First-principles data

At the PBE+D3(BJ) level, Bi4SeTe5 [Cm] shows a cell volume per atom of 31.8 A^3/atom. According to LDA, TlGaSeTe [Pm] has a heat of formation of -0.43 eV per atom. At the LAK level, HfP2S6 [Fdd2] shows a harmonic average of the effective mass of holes over crystal directions of 1.671 m₀. At the MACE-MPA-0 (machine-learned potential) level, LaIn6 [P4/nbm] shows a cell volume per atom of 27.9 A^3/atom. At the PBE level, praseodymium cobalt silicide (PrCo9Si4) [I4/mcm] (remark: 4f levels left out) shows a computed gap between occupied and unoccupied bands at the sampled k-points (may overestimate the band gap, reported as 0 below 0.1 eV) of 0.00 eV. At the PW91 level, a sheet of PtSSe (remark: doubtful) shows an E_vac − E_CBM of 4.54 eV. According to MACE-MPA-0 (machine-learned potential), the Re-Ni-Bi compound ReNiBi [F-43m] has a minimum optical phonon frequency ω_min at the Γ point (imaginary modes negative) of 86.86 cm⁻¹. At the PBEsol level, a sheet of W2S3Se (+0.5% uniaxial strain in its plane, at right angles to a shortest lattice vector) shows a strain energy per atom of 0.268 meV per atom and a uniaxial membrane stress (negative in compression) of 0.702 N/m. At the PET-MAD-S 1.6 (machine-learned potential) level, WC-type NbN [P-6m2] (-4.5% biaxial strain in the (0001) plane, other dimensions held) shows a strain energy per atom of 89.38 meV per atom and an average of the two in-plane principal stresses (tension taken as positive) of -31.61 GPa. According to r2SCAN, In8N7P [Cm] has a heat of formation of -0.05 eV per atom. At the PBEsol level, cobalt iridium nickel silicide (CoIrNi2Si4) [Pm] shows a heat of formation of -0.64 eV per atom. According to LDA, silver iodide (Ag2I3) [R-3c] (at 1.5 GPa) (remark: doubtful: it relaxed to a cell whose proportions differ from the given one's by over 8%) has a density of states N(E) averaged over approximately EF ± 0.2 eV of 0.898 states/eV per atom.